We ran ωB97X-D3(BJ) on gaseous RuCpF(CO)2 and found that its total dipole moment is 5.24 D.

We ran ωB97X-D3(BJ) on gaseous Ni(acac)2 (acac: acetylacetonate) (remark: a ground state's spin is unsure) and found that its total dipole moment is 0.79 D.

When the Fe–Cd pair (neutral atoms, isolated) (lowest electronic state found, positive if the Cd end is positive) is calculated with scalar-relativistic r2SCAN, the dipole moment at R = 0.3 Å is 1.59 D, the dipole moment at R = 0.35 Å is 2.13 D, the dipole moment at R = 0.4 Å is 2.28 D, the dipole moment at R = 0.45 Å is 2.19 D, the dipole moment at R = 0.5 Å is 0.87 D and the dipole moment at R = 0.6 Å is -0.15 D.

When gaseous SiH3(SMe) (name: (methanethiolato)silane) is calculated with ωB97M-V without VV10//ωB97X-D3(BJ), the permanent dipole moment is 1.37 D.

When gaseous Ga(C8H19N2)Cl2 (C8H19N2 has SMILES CN(C)CC[N-]C(C)(C)C) (from the crystal with space group P21, 2 formula units per primitive cell, hypothetical packing copied from the Al analogue) is calculated with rev-vdW-DF2, the permanent dipole moment is 6.04 D, the average length of the Ga–Cl bonds is 2.186 Å and the average length of the Ga–N bonds is 1.984 Å.

We ran ωB97X-D3(BJ) on gaseous Al(OSiH2OSiH2OSiH2CH3)(CH3)2 and found that its total dipole moment is 3.79 D.

When gaseous MoO(CH3O)(OH)I2 is calculated with ωB97X-D3(BJ), the total dipole moment is 2.73 D.

When gaseous Cu(hfac)(C2Me2) (C2Me2: 2-butyne, hfac: hexafluoroacetylacetonato) is calculated with PBE0-D3(BJ), the dipole moment μ is 4.60 D, the HOMO level is -7.18 eV, the calculated HOMO-LUMO separation is 4.89 eV, the zero-point vibrational energy (ZPVE) is 403.0 kJ/mol, the molar entropy under standard conditions of pressure, 298 K is 597 J/(mol K) and the ω of the strongest IR band (harmonic) is 1192 cm-1.

When gaseous Cu(acac)(OH2) (name: (acetylacetonato)(aqua)copper) is calculated with ωB97M-V without VV10//ωB97X-D3(BJ), the permanent dipole moment is 2.41 D.

When gaseous RuOF3 is calculated with PBE0-D3(BJ), the total dipole moment is 2.30 D, the HOMO energy is -8.81 eV, the calculated HOMO/LUMO gap, ΔE(H-L) is 3.73 eV, the zero-point vibrational energy (ZPVE) is 24.0 kJ/mol and the molar entropy in the standard state at 298 K is 344 J/(mol K).

We ran ωB97X-D3(BJ) on gaseous W(SiH3)(OH)Cl4 (remark: a species has a lower, rearranged form) and found that its total dipole moment is 0.58 D.

We ran ωB97M-V without VV10//ωB97X-D3(BJ) on gaseous TiH3(SH) (name: trihydrido(sulfanyl)titanium) and found that its permanent dipole moment is 0.67 D.

When gaseous TaF5(NH3) (name: amminepentafluorotantalum) is calculated with ωB97M-V without VV10//ωB97X-D3(BJ), the permanent dipole moment is 5.06 D.

When gaseous Zn(CH2SiMe3)Cl (name: chloro(trimethylsilylmethyl)zinc) is calculated with ωB97M-V without VV10//ωB97X-D3(BJ), the permanent dipole moment is 2.80 D.

We ran ωB97M-V without VV10//ωB97X-D3(BJ) on gaseous Ga(PH3) (name: (phosphine)gallium) and found that its permanent dipole moment is 1.90 D.

We ran ωB97M-V without VV10//ωB97X-D3(BJ) on gaseous Ta(NEt)F3 (name: (ethylimido)trifluorotantalum) and found that its permanent dipole moment is 1.44 D.

When the He–Ge pair (neutral atoms, isolated) (lowest electronic state found, positive if the Ge end is positive) is calculated with scalar-relativistic r2SCAN, the dipole moment at R = 1.3 Å is -1.63 D, the dipole moment at R = 1.4 Å is -1.45 D, the dipole moment at R = 1.5 Å is -1.28 D, the dipole moment at R = 1.6 Å is -1.11 D, the dipole moment at R = 1.8 Å is -0.81 D and the dipole moment at R = 2 Å is -0.56 D.

When gaseous In(OH)2 is calculated with PBE0-D3(BJ), the dipole moment μ is 3.53 D, the HOMO level is -6.45 eV, the calculated HOMO-LUMO separation is 2.84 eV, the zero-point vibrational energy (ZPVE) is 66.2 kJ/mol, the molar entropy under standard conditions of pressure, 298 K is 306 J/(mol K) and the ω of the strongest IR band (harmonic) is 272 cm-1.

We ran ωB97X-D3(BJ) on gaseous TaH(CH3)2Cl2 and found that its total dipole moment is 1.78 D.

When gaseous GaH3(thf) (thf: tetrahydrofuran) is calculated with PBE0-D3(BJ), the dipole moment μ is 4.78 D, the HOMO level is -7.52 eV, the calculated HOMO-LUMO separation is 7.10 eV, the zero-point vibrational energy (ZPVE) is 366.6 kJ/mol, the molar entropy under standard conditions of pressure, 298 K is 385 J/(mol K) and the ω of the strongest IR band (harmonic) is 752 cm-1.

We ran ωB97M-V without VV10//ωB97X-D3(BJ) on gaseous AsH2(NEtMe) (name: (ethylmethylamino)arsine) and found that its permanent dipole moment is 0.88 D.

We ran ωB97M-V without VV10//ωB97X-D3(BJ) on gaseous AlCl2(NiPr2) (name: dichloro(diisopropylamido)aluminium) and found that its permanent dipole moment is 2.75 D.

We ran scalar-relativistic r2SCAN on the Cu–Sb pair (neutral atoms, isolated) (lowest electronic state found, positive if the Sb end is positive) and found that its dipole moment at R = 1.3 Å is 0.09 D, its dipole moment at R = 1.4 Å is -0.43 D, its dipole moment at R = 1.5 Å is -0.85 D, its dipole moment at R = 1.6 Å is -1.18 D, its dipole moment at R = 1.8 Å is -1.61 D and its dipole moment at R = 2 Å is -1.84 D.

When gaseous RuO(tmm)(CO)2 (tmm: trimethylenemethane) is calculated with ωB97X-D3(BJ) (remark: a species has a lower, rearranged form), the total dipole moment is 2.43 D.

When gaseous WCl4(NMe2)2 is calculated with PBE0-D3(BJ), the dipole moment μ is 0.04 D, the HOMO level is -7.29 eV, the calculated HOMO-LUMO separation is 3.52 eV, the zero-point vibrational energy (ZPVE) is 446.7 kJ/mol, the molar entropy under standard conditions of pressure, 298 K is 561 J/(mol K) and the ω of the strongest IR band (harmonic) is 333 cm-1.

When gaseous SiH2(iPr) (name: dihydrido(isopropyl)silicon) is calculated with ωB97M-V without VV10//ωB97X-D3(BJ), the permanent dipole moment is 0.97 D.

When gaseous FeO2 (name: iron dioxide) is calculated with ωB97M-V without VV10//ωB97X-D3(BJ) (remark: a ground state's spin is unsure), the permanent dipole moment is 4.15 D.

When gaseous MoH2 (name: molybdenum dihydride) is calculated with ωB97M-V without VV10//ωB97X-D3(BJ), the permanent dipole moment is 3.20 D.

When gaseous Ir(mmp)3 (mmp: 1-methoxy-2-methyl-2-propoxo) is calculated with PBE0-D3(BJ), the dipole moment μ is 3.36 D, the HOMO level is -4.49 eV, the calculated HOMO-LUMO separation is 4.17 eV, the zero-point vibrational energy (ZPVE) is 1261.9 kJ/mol, the molar entropy under standard conditions of pressure, 298 K is 715 J/(mol K) and the ω of the strongest IR band (harmonic) is 982 cm-1.

When gaseous AsH(iPr) (name: hydrido(isopropyl)arsenic) is calculated with ωB97M-V without VV10//ωB97X-D3(BJ), the permanent dipole moment is 1.14 D.

We ran PBE0-D3(BJ) on gaseous InMe3(NHMe2) and found that its dipole moment μ is 3.96 D, its HOMO level is -6.45 eV, its calculated HOMO-LUMO separation is 5.97 eV, its zero-point vibrational energy (ZPVE) is 526.9 kJ/mol, its molar entropy under standard conditions of pressure, 298 K is 489 J/(mol K) and its ω of the strongest IR band (harmonic) is 3023 cm-1.

When gaseous Ta(SiH2F)F4 is calculated with ωB97X-D3(BJ), the total dipole moment is 1.07 D.